Simulation summary

With SevenNet-l3i5 (machine-learned potential), we obtain for Ca2HfO6Ta (P4/mmm) (at 2.5 GPa) a V/N of 13.2 A^3/atom.

Calculations on Ga3B3N5As (Cm) (+2.4% uniaxial strain along [100]) with PBEsol yield a theoretical direct band gap of 0.414 eV.

With PBEsol, we obtain for C2InNb (P6_3mc) a directionally averaged hole effective mass (harmonic mean) of 0.650 m_e.

Calculations on AsBGaSb (Pmm2) with PBE+D3(BJ) yield a V/N of 20.6 A^3/atom.